First-principles data

With r²SCAN, we obtain for beta-SiB₃ an incompressibility of 163 GPa.
With r²SCAN+rVV10, we obtain for the (13-1) surface of Ag5Ga [C2/m] a work function of 4.66 eV.
With HSE06, we obtain for Cu₈Ga₇MoO₁₆ [P1] a calculated band gap of 0.00 eV.
With r²SCAN, we obtain for TiCuGa₂(1 1 1) surface [P4/mmm] a work function of 4.35 eV.
Calculations on CoW₃(PO₄)₆ [R3] with r²SCAN+U (remark: the magnetic order is undecided) yield a maximum on-site magnetic moment of 2.65 μ_B, a saturation magnetic polarisation Js of 0.03 T and an energy of the lowest non-ferromagnetic order relative to the ferromagnetic state of -2 meV per magnetic atom.
Calculations on Mn₃CoRu₂As₃ [Amm2] with r²SCAN yield a net magnetic moment μ of 1.28 Bohr magnetons per atom.
Calculations on Nd₈YCr₇O₂₄ [P1̄] with HSE06 yield a ρ of 6.94 g/cm^3 and a decomposition energy ΔEd (compound minus competing phases) of 35 meV atom⁻¹.
Calculations on Sr₂Mg(BO₃)₂(1 1 2̄) surface [C2/m] with r²SCAN yield a surface formation energy of 0.74 J m⁻².
With r²SCAN, we obtain for arsenopyrite (FeAsS) a modulus of rigidity of 130 GPa and a Young's modulus of 304 GPa.
Calculations on LiGa(BO₃)(OH)·H₂O [Cc] with r²SCAN+rVV10 yield an enthalpy of formation of -1.85 eV atom⁻¹.
Calculations on the (110) surface of Na15Pb4 [I-43d] with r²SCAN yield a NH₃ adsorption energy ΔE_ads in the molecular state from r2SCAN of -0.55 eV.
Calculations on the (10-10) surface of Mg3Nb6O11 [P-3m1] with r²SCAN yield a surface formation energy of 1.76 J m⁻².
Calculations on interstitial sulfur in Ca₂ZnGa₃ [Cm] with r²SCAN yield a binding energy of an extra sulfur atom to the host lattice of 0.78 eV, a volume occupied by a single inserted S atom of 24.4 Å^3 and a change in total magnetization of the cell upon insertion of one S atom of 0.00 μ_B.
Calculations on Ag₂Ga₂SeS₃ [C2] with r²SCAN yield a ρ of 4.94 g/cm^3, a decomposition energy ΔEd (compound minus competing phases) of 3 meV atom⁻¹ and a cohesive energy per atom of 3.46 eV atom⁻¹.
Calculations on Zr₄CuGe(0 0 1) surface [P4/mcc] with r²SCAN yield a work function of 4.14 eV.
With r²SCAN, we obtain for Na₂Cu₄In₃(1 1 2) surface [C2/m] a work function of 2.56 eV.
With r²SCAN, we obtain for YZrFe₄ [F4̄3m] a net magnetic moment μ of 1.16 Bohr magnetons per atom.
In the lab, AgO (P21/c) shows a formation enthalpy of -3 kcal/mol (298 K). Calculations on AgO [P21/c] with HSE06 yield an enthalpy of formation of 0.10 eV atom⁻¹.
With DD-r²SCANH with spin-orbit coupling, we obtain for SrSi₇P₁₀ [P1] a calculated band gap of 1.43 eV.
With HSE06, we obtain for Cs2NaGaP2 [Ibam] a calculated band gap of 2.16 eV.
Calculations on Cu₂CdSnTe₃Se [Cm] with r²SCAN yield a volume of 28.7 Å³ per atom.
Calculations on KNd₂CuS₄(1 3 1) surface [Cmcm] with r²SCAN yield a surface formation energy of 0.58 J m⁻².
With r²SCAN, we obtain for Ti₂VPd [Fm3̄m] a modulus of rigidity of 53 GPa and a Young's modulus of 140 GPa.
Calculations on Be₁₅CoO₁₆ [Cm] with r²SCAN (remark: the magnetic order is undecided) yield a net magnetic moment μ of 0.09 Bohr magnetons per atom.